At the DFT (PBEsol) level, Pd2BiSb in P-6m2 shows a calculated band gap of 0.00 eV.
According to PBE+D3(BJ), PbCd3Se4 in #8 has a calculated band gap of 1.06 eV.